When monoclinic ordered Sn0.25Ge1.75Te (Cm, monoclinic) is calculated with MACE-MPA-0 (machine-learned potential) (remark: doubtful: it includes the strain energy of another functional's geometry), the mixing enthalpy with respect to Cmcm Sn2Te and Cmcm Ge2Te is 21.59 meV atom⁻¹.